Simulation summary

Within r2SCAN on r2SCAN+rVV10 geometries, a surface Hf atom (bonded to 5 O and N, and to P of the adsorbate; 1.3 Å below the adsorbate-free surface's top heavy atom) beside intact adsorbed PH3 on HfO2(001) (monoclinic, aminated, 3.8 bridging NH2 + 3.8 bridging OH per nm²) (areal coverage of 0.95 per square nanometer) (remark: the surface is metastable, as it has a lower form) is found to have a net Bader charge of the hafnium atom in the ground state of 2.57 e and a Bader charge on core-ionised Hf, counting the hole's positive charge of 2.68 e.